When ScAsGa₄Al₂N₈ [I-4m2, no. 119] is calculated with PET-OMAD-S (machine-learned potential), the elastic constant C11 is -54.64 GPa, the elastic constant C12 is 417.7 GPa, the elastic constant C13 is 134.4 GPa, the elastic constant C33 is 218.7 GPa and the elastic constant C44 is -25.10 GPa.
When ordered NaCl₀.₅Br₀.₅ [R-3m, no. 166] is calculated with DFT-PBEsol, the calculated smallest direct gap is 4.034 eV.